First-principles data

compound & space group & system & theory & distance between B and its closest neighboring atom at the core, charge 0 [angstrom] & Löwdin Q(B), core site, charge state 0 [e] & lowest-energy site to core center distance (q = 0) [angstrom] & ΔV/V (Voronoi) of its most favorable site in the clean core (q = 0) [%] \\
\hline
BN & F-43m & B on N's site at the perfect screw dislocation, Burgers vector 1/2⟨110⟩, line along ⟨110⟩, lowest core structure found, one defect per 10.2 Å of line & DFT (r2SCAN) & 1.56 & -0.21 & 0.6 & 11.2 \\